Simulation summary

1. Al2AsSb [P-4m2, tetragonal], O interstitial, an ordered alloy: r2SCAN+rVV10 Q_Bader(O), q = +1 -1.62 e, Q_Bader(O), q = 0 -1.78 e, Q_Bader(O), q = -1 -1.78 e, Q_Bader(O), q = -2 -1.80 e
2. MgZn3Se4 [P-43m], interstitial O, an ordered alloy: r2SCAN Q_Bader(O), q = +1 -1.17 e, Q_Bader(O), q = 0 -1.20 e, Q_Bader(O), q = -2 -1.41 e